Computed values

optB88-vdW//rev-vdW-DF2 gives adsorbed NH + adsorbed O → adsorbed OH + adsorbed N over Ru(0001) (remark: the same calculation in rev-vdW-DF2 missed its lab check) an activation energy relative to the separately adsorbed reactants of 1.75 eV.
r²SCAN gives a Zn atom (bonded to 4 O; 3.07 Å from the defect) at an O vacancy holding one H (charge +1; as H on metal; the missing O was bonded to 1 In and 3 Zn; nearest metals Zn at 1.9 Å, Zn at 2.0 Å, In at 2.4 Å, Zn at 2.8 Å and Zn at 3.1 Å) in amorphous In-Zn-O with In:Zn = 1:5 (remark: not checked against measurements; a learned potential made the glass; without the cell's charged background, about 0.2 eV higher per unit of positive charge; with the core hole its sign may differ) an initial-state Zn 1s binding energy relative to the average for zinc in the defect-free film of 0.15 eV and a change in the atom's initial-state Zn 1s binding energy on introducing the defect of 0.00 eV.
ωB97M-V/SMD//B3LYP-D4 gives aqueous-phase Si–O bond scission in the SiO<sub>2</sub> cluster model Si(OSiH<sub>3</sub>)<sub>2</sub>F-OSiH<sub>3</sub> by HO<sub>2</sub>⁻ without O–O cleavage in the anion (microsolvated by 3 extra waters, 1 mol/L etchant, associative route) (remark: this method missed its lab check) a Gibbs free energy of association of the separated reactants into the reactant complex at 25 °C of 21.1 kJ/mol, a free energy of the Si–O bond-forming transition state TS1 relative to the isolated reactants at 25 °C of 26.7 kJ/mol, a G(adduct intermediate) − G(separated reactants) at 25 °C of -19.5 kJ/mol, a free-energy change from the separated reactants to the second transition state (Si–O bond scission accompanied by hydrogen transfer) at 25 °C of 48.0 kJ/mol and a product-complex free energy at 25 °C, referenced to the free reactants of -12.9 kJ/mol.
r2SCAN+rVV10 gives a free-standing (010) slab of monoclinic (P21/c) ZrO<sub>2</sub> with 6 cation layers (clean film held at +3% biaxial lattice strain) (remark: not checked against measurements) an effective coordination number (ECN) in cation layer 1 from the surface, top and bottom averaged of 5.2, an effective coordination number (ECN) in cation layer 2 from the surface, top and bottom averaged of 6.2 and an effective coordination number (ECN) in cation layer 3 from the surface, top and bottom averaged of 6.4.
transition-state theory on optB88-vdW//r2SCAN+rVV10 predicts that the reaction [C2H3O2]* + Ru(dmbd)(CO)3 → [C2H3O2]Ru(dmbd)(CO)2* + CO (Ru(dmbd)(CO)3 = tricarbonyl(2,3-dimethylbutadiene)ruthenium) at a full inhibitor layer of acetic acid (bound by AcOH + NH2* → C2H3O2* + NH3; 4.3 per nm²), less one molecule per cell, on a-Si<sub>3</sub>N<sub>4</sub> surface bearing 4.3 NH<sub>2</sub> groups and 4.3 NH groups per nm² (supercell area 1.16 nm², p<sub>gas</sub> = 10 Pa) (remark: not checked against measurements; an unconfirmed saddle; its edge-sharing tetrahedra may be unusually reactive; one patch of a glass that a learned potential made; the slab has a lower form; with estimated vibrations) has a log10(net TOF / s⁻¹) at 150 °C, without competing reactions of -13.4, a log10(net TOF / s⁻¹) at 250 °C, without competing reactions of -11.4 and a log10(net TOF / s⁻¹) at 350 °C, without competing reactions of -10.1.
RPBE on r2SCAN+rVV10 geometries predicts that individual Cu atom on a free-standing 1H-MoS<sub>2</sub> monolayer in which O occupies one S site of the upper S plane (remark: not checked against measurements) has a permeation barrier through the sheet from the upper side, relative to the adsorption site where the atom lands of 4.61 eV and a through-layer migration barrier for an atom landing on the lower face, relative to its landing site of 4.72 eV.
rev-vdW-DF2//r2SCAN+rVV10 predicts that the reaction Zn(C2H5)* + F* → Zn vacancy + ZnF(C2H5)(g) at a top Zn atom (originally bonded to 4 F and 1 O) on fluorinated wurtzite ZnO(10-10), with 11.9 F per nm² (1.34 nm² cell) (remark: not checked against measurements; the surface is metastable, as it has a lower form) has a desorption energy (E<sub>des</sub>) of the etch product of 1.38 eV.
HSE06 on r2SCAN geometries predicts that an In atom (bonded to 5 O; 2.58 Å from the defect) at interstitial H (charge +1; as a hydroxyl; nearest metals Zn at 2.3 Å, In at 2.6 Å, In at 2.8 Å, In at 2.9 Å and Zn at 3.2 Å) in amorphous In-Zn-O with In:Zn = 1:2 (remark: such values missed their lab check, which had only other elements; a learned potential made the glass) has a ¹¹⁵In nuclear quadrupole coupling constant (C_Q) of 214 MHz.
r2SCAN + T-matrix and Boltzmann transport gives Si<sub>N</sub> in alpha-GaN (-1 charge state, 1 × 10²⁰ defects per cm³, excluding scattering by free carriers, isotropic average) (remark: this method missed its lab check on dopants that give free carriers; the change in the bonds probably reaches beyond the atoms calculated) a κ<sub>lat</sub> at 300 K with the defects modeled as pure mass disorder of 234 W m-1 K-1.
r2SCAN+rVV10 predicts that isolated sodium adatom on an unsupported phosphorene monolayer (remark: depends on the cell's size; not checked against measurements) has a binding energy of the free neutral atom to the sheet (positive if bound) of 1.62 eV.
PBE0-D3(BJ)//ωB97X-D3(BJ) predicts that the gas-phase dissociative electron attachment e⁻ + AlH(NMe2)2 → AlH(NMe2)⁻ + NMe2 (remark: not checked against measurements) has a thermochemical onset at 0 K of 2.70 eV.
a collision-limit estimate on ωB97M(2)//PBE0-D3(BJ) predicts that the gas-phase reaction InF3(thf) → InF3 + THF (thf: tetrahydrofuran) (remark: not checked against measurements) has an upper bound on log10(k∞/s⁻¹) at 200 °C of 3.5, an upper bound on log10(k∞/s⁻¹) at 300 °C of 5.9 and an upper bound on log10(k∞/s⁻¹) at 400 °C of 7.7.
ωB97M(2)//PBE0-D3(BJ) gives the gas-phase reaction Hf(SiH3)(OMe)3 → Hf(SiH3)(OMe)2 + OMe (remark: not checked against measurements) a reaction enthalpy for bond cleavage at 298 K of 525.6 kJ/mol.
HSE gives tetragonal CoNb<sub>4</sub>P in P4/mcc, #124 (crystal structure from r2SCAN) a specific Sharvin conductance, (001) plane of 0.231 ×10¹⁵ S/m², a specific Sharvin conductance, (100) plane of 0.191 ×10¹⁵ S/m², a specific Sharvin conductance, (110) plane of 0.199 ×10¹⁵ S/m², a specific Sharvin conductance, (101) plane of 0.219 ×10¹⁵ S/m² and a specific Sharvin conductance, (111) plane of 0.215 ×10¹⁵ S/m².
rev-vdW-DF2 gives RhCl(CO)(a) → RhCl(a) + CO(a) on chlorine-precovered rhodium (111) at 3.0 Cl nm⁻² (surface cell area 1.01 nm²) (remark: this method puts whole depositions too far uphill) an energy change of the surface reaction, each species adsorbed on its own of 0.52 eV.
r²SCAN predicts that an isolated [100] nanowire with a diameter of 0.62 nm, made of cubic Mo in Im-3m, #229 (6 atoms per unit cell, T = 300 K, transport along the wire axis) (remark: not checked against measurements; very sensitive to the Fermi level) has a ballistic conductance G with a rigid -0.2 eV shift of the Fermi level of 6.75 G₀, a ballistic conductance G with a rigid -0.1 eV shift of the Fermi level of 6.52 G₀, a ballistic conductance G with a rigid +0.1 eV shift of the Fermi level of 2.14 G₀ and a ballistic conductance G with a rigid +0.2 eV shift of the Fermi level of 2.82 G₀.
PBE0-D3(BJ)//ωB97X-D3(BJ) predicts that the gas-phase dissociative electron attachment e⁻ + GeHMe2Cl → GeHMe2⁻ + Cl (remark: not checked against measurements) has a thermochemical onset at 0 K of 3.17 eV.
r2SCAN+rVV10 gives a free-standing (100) slab of monoclinic (P21/c) Hf<sub>0.5</sub>Zr<sub>0.5</sub>O<sub>2</sub> with 3 cation layers (Hf/Zr/Hf/Zr plane sequence, bare faces) (remark: not checked against measurements; it may have no barrier to the lower form; only metastable) an average M–O_2c bond length at the lower-vacuum-level surface of 1.98 Å, a mean Bader partial charge of O with cation coordination number 2 at the lower-vacuum-level termination of -1.26 e, an average M–O_3c bond length at the lower-vacuum-level surface of 2.16 Å and a mean Bader partial charge of O with cation coordination number 3 at the lower-vacuum-level termination of -1.36 e.
ωB97M-V//ωB97X-D3(BJ) gives the gas-phase dissociation 1-C4F8⁺ → CF2CFCF2CF2⁺ + F (parent molecule: octafluoro-1-butene) (remark: not checked against measurements) a fragmentation energy at 0 K of 3.74 eV.
rev-vdW-DF2 gives SiH<sub>3</sub>Cl(ads) → SiH<sub>3</sub>(ads) + Cl(ads) on Si-terminated RhSi(011) (MnP type, axes b < a < c) (remark: this method missed its lab check; the saddle is mainly another motion than the bond's breaking) a barrier height from the adsorbed reactant to the transition state of 0.00 eV and a transition-state energy relative to the gas-phase reactant of -0.61 eV.
r2SCAN with semicore states gives an O atom (bonded to 3 In and 1 Zn at 2.09 to 2.35 Å) in In-Ga-Zn oxide (amorphous, 4:2:3 metal atomic ratio) (defect-free quenched configuration #6) (remark: such values missed their lab check; a learned potential made the glass) a ¹⁷O QCC (C_Q) of -2.21 MHz.
harmonic transition-state theory on RPBE//rev-vdW-DF2 gives the reaction SiCl2F* → SiClF* + Cl* on Si-terminated NbSi2(10-12) a log10 of the forward rate constant in s⁻¹ at 200 °C of 10.4, a log10 of the forward rate constant in s⁻¹ at 300 °C of 10.8, a log10 of the forward rate constant in s⁻¹ at 400 °C of 11.0 and a log10(k<sub>rev</sub>/s⁻¹) at 300 °C, per site at unit coverages of 7.3.
ωB97X-D3(BJ) gives gaseous RuHF3⁻ (quartet, anion of: trifluorohydridoruthenium) a Hirshfeld charge on Ru of 0.37 e, a Hirshfeld charge on H of -0.17 e, a min. signed Hirshfeld charge on one F atom of -0.44 e, a maximum Hirshfeld atomic charge q<sub>max</sub>(F) of -0.38 e, a Hirshfeld spin population ρ<sub>spin</sub>(Ru) of 2.57 and a Hirshfeld spin population ρ<sub>spin</sub>(H) of 0.02.
r²SCAN predicts that an O atom (bonded to 4 In; 2.99 Å from the defect) at an O vacancy holding one H (charge +1; as H on metal; the missing O was bonded to 4 In; nearest metals In at 2.1 Å, In at 2.1 Å, In at 2.4 Å, In at 2.5 Å and In at 3.6 Å) in amorphous In-Zn oxide (In:Zn = 1:1) (remark: such values missed their lab check; a learned potential made the glass; the sign means little, as η is near 1) has a ¹⁷O QCC (C_Q) of 0.93 MHz and a η<sub>Q</sub> of 0.99.